{"formula": "clean CoSi2(111) with the surface stacking sequence Si/Co/Si", "case": "I atom (in I2Si; bonded to Si) of reacted SiI4 (split into I2Si (on Co and Si) and 2 × I (on Co and Si)), coverage = 0.91/nm2", "xc": "RPBE ΔSCF on r2SCAN+rVV10 geometries", "remark": "its lab check passed, but had no case like this; other products may be lower", "I 3d5/2 binding energy (referenced to the Fermi level, calibrated to one measured line) [eV]": 619.78}
{"formula": "zinc-blende SiGe", "case": "O_i–F_i pair, an ordered alloy, charge +1, Cs symmetry, atom: the defect's F, with 1 Si and 1 Ge as neighbours", "xc": "r2SCAN", "Si–F–Ge bond angle [degrees]": 123}
{"formula": "antipolar orthorhombic (Pbca) HfO2 doped with 6.25 cat.% Ca, charge-compensated by oxygen vacancies on 3.12% of the O sites", "case": "εxx = εyy = 0% referred to the polar phase's (001) plane, this phase's own lowest-energy orientation, one SQS realization, Hf30Ca2O62", "xc": "r2SCAN+rVV10", "remark": "not checked against measurements", "minimum pseudocubic lattice parameter [angstrom]": 5.023, "pseudocubic lattice parameter bpc, with apc ≤ bpc ≤ cpc [angstrom]": 5.075, "length of the longest pseudocubic cell edge [angstrom]": 5.241}
{"formula": "one Co adatom at the triangular-microfaceted B step of the Pd(111) surface", "xc": "PBEsol", "remark": "the adatom is metastable, as it's lower once it enters or rearranges the surface", "nearest-neighbour distance to Pd at the foot of the step [angstrom]": 2.38, "q_Bader at the step foot [e]": 0.43, "size of the Hirshfeld local spin moment at the step foot [Bohr magnetons]": 2.31}
{"formula": "amorphous InGaZnO_x (In/Ga/Zn molar ratio 2/3/1)", "case": "In atom (bonded to 5 O at 2.09 to 2.23 Å), defect-free, melt-quenched sample 7", "xc": "LAK on r2SCAN geometries", "remark": "such values missed their lab check, which had only other elements; a learned potential made the glass", "QCC C_Q for In-115 [MHz]": 271}
{"formula": "sapphire (alumina)", "case": "As_O center, spin state with total moment 1 μB for defect charge +2 and 0 μB for defect charge +1", "xc": "DD-r2SCAN", "remark": "one charge is never the lowest (negative U); such values missed their lab check", "reorganisation energy λ for q = +2, starting at the q = +1 equilibrium geometry [eV]": 1.44, "Huang–Rhys factor in charge state +2, starting from the geometry of charge state +1": 29, "effective phonon frequency ħΩ for charge state +2 in the +2/+1 configuration coordinate diagram [meV]": 42, "reorganisation energy λ for q = +1, starting at the q = +2 equilibrium geometry [eV]": 1.55, "Huang–Rhys factor in charge state +1, starting from the geometry of charge state +2": 32, "effective phonon frequency ħΩ for charge state +1 in the +2/+1 configuration coordinate diagram [meV]": 41}
{"formula": "β-silicon carbide", "case": "B_C center, spin state with total moment 1 μB for defect charge 0 and 0 μB for defect charge -1", "xc": "HSE06", "remark": "such values missed their lab check", "reorganisation energy λ for q = 0, starting at the q = -1 equilibrium geometry [eV]": 0.34, "Huang–Rhys factor in charge state 0, starting from the geometry of charge state -1": 4.8, "effective phonon frequency ħΩ for charge state 0 in the 0/-1 configuration coordinate diagram [meV]": 63, "reorganisation energy λ for q = -1, starting at the q = 0 equilibrium geometry [eV]": 0.43, "Huang–Rhys factor in charge state -1, starting from the geometry of charge state 0": 5.4, "effective phonon frequency ħΩ for charge state -1 in the 0/-1 configuration coordinate diagram [meV]": 74}
{"formula": "surface-hydroxylated bixbyite-structured In2O3(111) bearing 3.4 bridge-bonded OH per nm²", "case": "surface In atom (bonded to 5 O, and to Br of the adsorbate; 1.6 Å below the adsorbate-free surface's top heavy atom) beside reacted HBr (split into Br (on In) and H (on O)), coverage = 0.56/nm2", "xc": "PBEsol ΔSCF on r2SCAN+rVV10 geometries", "remark": "its lab check passed, but had no case like this; other products may be lower", "binding energy offset of the indium 3d5/2 photoemission peak from the substrate's own peak [eV]": 0.58}
{"formula": "aqueous scission of the germanium–oxygen bond in Ge(SiH3)3-OH (a molecular model for SiGe) by HF in the presence of H3O⁺", "case": "3 extra explicit H2O, [preassociated etchant] = 1 M, associative mechanism", "xc": "PBE0-D3(BJ)/SMD//B3LYP-D4", "remark": "this method missed its lab check; the change with temperature is unreliable; rough, as its top isn't a saddle", "log₁₀(k_TST/s⁻¹) per bond (80 °C, [preassociated etchant] = 1 M)": 6.0}
{"formula": "non-crystalline In-Zn oxide of metal composition In:Zn = 5:1", "case": "O atom (bonded to 3 In and 1 Zn at 2.09 to 2.21 Å), defect-free, melt-quenched sample 6", "xc": "r2SCAN with semicore states", "remark": "such values missed their lab check; a learned potential made the glass", "C_Q (e²qQ/h) of ¹⁷O [MHz]": -1.76}
{"formula": "beta-silicon nitride", "case": "Os_Si center, charge +2, spin 1, about Cs symmetry, nucleus: Si with 4 N at 1.71 to 1.79 Å, 3.1 Å from the atom with the most spin, mean of 2 alike", "xc": "HSE06", "remark": "the ground state is unsure", "Voronoi spin population of the atom [electrons]": 0.010, "local s-channel spin population (PAW-sphere projection) [electrons]": 0.001, "spin-up minus spin-down p occupation in the atom's PAW sphere [electrons]": 0.002, "integrated d spin density inside the atomic PAW sphere [electrons]": 0.004}
{"formula": "the gas-phase protolysis TiCpCl3 + HBr → TiCpBrCl2 + HCl", "xc": "PBE0-D3(BJ)//ωB97X-D3(BJ)", "remark": "the same calculation in ωB97M-V missed its lab check on transition metals' reaction enthalpies", "H(products) − H(reactants) at 298 K [kJ mol⁻¹]": -3.2}